DFT results

reaction HI* → H* + I* on Si-terminated TiSi(210) (axes b < c < a) / rev-vdW-DF2 (remark: not checked against measurements) / energy of reaction with all species adsorbed separately -1.16 eV
substrate-free ZrO2 film 2 cation layers thick, cut parallel to the (101) plane of the tetragonal P42/nmc crystal, indexed on a 3.6 × 3.6 × 5.2 Å cell, in-plane lattice relaxed, with areas as cut, bare / r2SCAN+rVV10 (remark: not checked against measurements; the film left that phase as it relaxed, and what it became depends on the search) / effective coordination number in cation layer 1 from the surface, averaged over both faces 6.9
dissociative electron ionisation of an isolated SiCl(OH)2 molecule into Si(OH)2⁺, atomic chlorine and 2 outgoing electrons / B2GP-PLYP-D3(BJ)//ωB97X-D3(BJ) (remark: not checked against measurements) / 0 K thermochemical threshold energy 11.70 eV
low-density non-crystalline InGaZnO4 (mass density 5.53 g/cm³), Zn atom (neighbours O at 1.93, 1.96, 1.97 and 2.09 Å; nearest metal In at 3.00 Å; 2.29 Å from the defect) at interstitial H (charge +1; as a hydroxyl; nearest metals Zn at 2.3 Å, Ga at 2.4 Å, Zn at 2.8 Å, Zn at 2.9 Å and Zn at 3.1 Å) / LAK ΔSCF on r2SCAN geometries (remark: not checked against measurements; a learned potential made the glass; without the cell's charged background, about 0.2 eV higher per unit of positive charge) / Zn 2p binding energy relative to the average for zinc in the defect-free film 0.45 eV